- LaFeCoSi2 in I-4m2: r2SCAN + SOC MAE per unit volume 0.56 MJ/m³, magnetic anisotropy ΔE 0.14 meV per magnetic atom